{"compound": "α-cristobalite SiO2(101) with 4.9 single Si-OH groups per nm²", "system": "reaction O-WCl4* + AlHMe2 → O-WHCl3* + AlMe2Cl (ligand swap with a co-reactant; following O-H* + WCl5 → O-WCl4* + HCl; the grafted W is bonded to one O and one OH of the surface), surface cell area 1.63 nm²", "method": "rev-vdW-DF2//r2SCAN+rVV10", "remark": "not checked against measurements", "activation energy with respect to the adsorbed reactant [eV]": 0.19, "TS energy vs. separated reactants [eV]": -1.34, "backward barrier from the adsorbed products [eV]": 0.27, "energetic span δE, max(Ej − Ei) with state j after state i, desorption included [eV]": 0.98}
{"compound": "hydrogen interstitial (H_i) in amorphous In-Ga oxide with In:Ga = 1:5", "system": "mean value over the sites", "method": "HISS", "remark": "a learned potential made the glass; not checked against measurements; in r2SCAN it would probably ionise first at some sites", "lowest single-jump barrier, M–H → M′–H, charge -1 [eV]": 0.87}
{"compound": "HfO2(-111) (monoclinic, hydroxylated, 2.3 terminal OH nm⁻² + 2.3 bridging OH nm⁻²)", "system": "C atom (in C6H18HfN3; bonded to 3 H and N; one of 6 alike) of the adsorbed product of the step O-H* + HfCp(NMe2)3 → O-Hf(NMe2)3* + CpH, areal coverage of 0.76 per square nanometer", "method": "HSE06 ΔSCF on r2SCAN+rVV10 geometries", "remark": "not checked against measurements; the product may have lower forms", "C 1s BE shift with respect to C attached to 3 H and one N in the free CpHf(NMe2)3 molecule [eV]": 0.00}
{"compound": "gas-phase reaction Ti(C5Me5)(OMe)3 + HF → TiF(OMe)3 + C5Me5H", "method": "r2SCAN-D4//PBE0-D3(BJ)", "remark": "not checked against measurements", "298 K reaction enthalpy [kJ/mol]": -47.1}
{"compound": "Σ13 (320)[001] symmetric tilt grain boundary in rock-salt TiN", "method": "RPBE", "remark": "not checked against measurements", "grain-boundary energy, γGB [J/m^2]": 1.764}
{"compound": "HCl on Ru(0001) with one hcp-hollow O per four surface Ru atoms in a (2×2) arrangement", "system": "adsorbed without dissociation, 0.99/nm²", "method": "rev-vdW-DF2", "remark": "at best metastable, as a reacted form is lower in r2SCAN+rVV10", "d_min(Cl_ads-Ru_surf) [Å]": 2.56}
{"compound": "the product complex of the gas-phase ligand exchange HfF4 + AlCl3 → HfClF3 + AlCl2F", "system": "singlet", "method": "ωB97X-D3(BJ)", "Al–F separation for the bond created by the reaction [Å]": 1.78, "Al-F MBO (bond formed on reaction)": 0.67}
{"compound": "bond scission of adsorbed WI2 that gives WI* and I* on tungsten (110)", "method": "harmonic transition-state theory on r2SCAN+rVV10//rev-vdW-DF2", "remark": "the same calculation in rev-vdW-DF2 missed its lab check on barriers; a bond is so stretched that an adsorbate may be little more than its pieces; the path may not begin at the reactant's pose", "200 °C forward rate constant, log10(k/s⁻¹)": 7.9, "300 °C forward rate constant, log10(k/s⁻¹)": 8.7, "400 °C forward rate constant, log10(k/s⁻¹)": 9.2}
{"compound": "hydrogen-passivated Si0.5Ge0.5(100)-2×1 surface (one H on each dimer atom)", "system": "C atom (in C3H7O2; bonded to 3 H and C) of reacted EtCOOH (turned into C3H7O2 (with H from the slab, on Si)), areal coverage of 0.82 per square nanometer", "method": "r2SCAN+rVV10", "remark": "one random arrangement of the alloy; other products may be lower", "d_C-H [Å]": 1.09, "r(C-C) [Å]": 1.52, "height h above the top non-H atom of the adsorbate-free slab [Å]": 3.6}
{"compound": "the gas-phase reaction InMe2(NCO) → InMe2 + NCO", "method": "a collision-limit estimate on ωB97M(2)//PBE0-D3(BJ)", "remark": "not checked against measurements", "log10 of the upper limit to the high-pressure-limit rate constant (s⁻¹) at 200 °C": -27.1, "log10 of the upper limit to the high-pressure-limit rate constant (s⁻¹) at 300 °C": -19.2, "log10 of the upper limit to the high-pressure-limit rate constant (s⁻¹) at 400 °C": -13.6}
{"compound": "non-crystalline In–Ga–Zn oxide with [In]:[Ga]:[Zn] = 4:1:1", "system": "In atom (bonded to 5 O at 2.04 to 2.24 Å), pristine structure from quench run 3", "method": "r2SCAN meta-GGA", "remark": "such values missed their lab check, which had only other elements; a learned potential made the glass", "indium-115 quadrupolar coupling C_Q [MHz]": 224, "quadrupolar asymmetry parameter ηQ": 0.85}
{"compound": "3-layer stack of BN in Ab Ba Ab stacking", "system": "site order: bottom to top, uppercase = anion", "method": "HSE06 on r2SCAN+rVV10 geometries", "remark": "not checked against measurements", "energy of the top of the valence band measured from the vacuum level on the upper side, at 0.93 of the distance from Γ to K [eV]": -6.614, "contribution of layer 1 from the bottom to the valence band maximum [%]": 28, "contribution of layer 2 from the bottom to the valence band maximum [%]": 44, "contribution of layer 3 from the bottom to the valence band maximum [%]": 28, "CBM energy at the M point referenced to the top-surface vacuum level [eV]": -0.942, "CBM weight on layer 1 from the bottom [%]": 23}
{"compound": "isolated neutral V–Co diatomic system", "system": "putative electronic ground state", "method": "scalar-relativistic r2SCAN", "HOMO level at 1.1 Å separation [eV]": -3.20, "HOMO level at 1.2 Å separation [eV]": -3.12, "HOMO level at 1.3 Å separation [eV]": -3.04, "HOMO level at 1.4 Å separation [eV]": -2.95, "HOMO level at 1.5 Å separation [eV]": -2.89, "HOMO level at 1.6 Å separation [eV]": -2.85}
{"compound": "initially bare (10-10)-oriented GaN after a surface uptake of 4.1 × 10¹⁴ HCl/cm²", "system": "removal of one surface atom as NH3(g), surface unit cell of 0.99 nm²", "method": "r2SCAN+rVV10", "remark": "not checked against measurements; an upper bound", "E_rem, lowest value among the sites found, any ligands sourced from the surface [eV]": 6.19}
{"compound": "non-crystalline Si4O5N2", "system": "reaction Si-O + HF → Si-F + H-O of one molecule with one Si-O bond, TS, one typical site with d(Si–O) = 1.61 Å and ∠Si–O–Si = 167° before reaction, attacked Si bound to 2 O + 2 N, leaving O to 2 Si", "method": "r2SCAN+rVV10", "remark": "a learned potential made the glass; other bonds change too; a higher saddle may lie on the way", "imaginary frequency ωi of the unstable mode in an otherwise rigid glass [1/cm]": 396, "distance between the attacked Si and the leaving O [Å]": 1.81, "separation between the Si under attack and the incoming molecule's F [Å]": 1.67, "F–H distance (F from the molecule, H the transferred atom) [Å]": 3.22, "distance between the leaving-group oxygen and the transferring hydrogen [Å]": 1.62}
{"compound": "gas-phase ion-pair formation e⁻ + dmp → (CH3)2NCH2CHCH2⁺ + H⁻ + e⁻", "system": "parent molecule: 3-dimethylaminopropyl radical", "method": "r2SCAN-D4//ωB97X-D3(BJ)", "remark": "not checked against measurements", "minimum energy thermochemically required for the reaction at 0 K [eV]": 8.30}